Computed values

Within r2SCAN+rVV10, Y₄BiTe₃ [Cmmm] is found to have an electric field gradient Vzz at Bi of -2.36 ×10²¹ V/m², a quadrupole asymmetry parameter for bismuth of 0.60, a Bi quadrupolar coupling constant CQ (absolute value) of 24.1 MHz and a highest NQR transition frequency for Bi of 3.90 MHz.